Computed values

r²SCAN+U+rVV10 run on TlMnCrI6 (space group P312, trigonal) finished: formation energy from the elements = -0.64 eV/atom
r2SCAN run on MgHfZn2 (space group P4/mmm) finished: formation energy from the elements = -0.17 eV/atom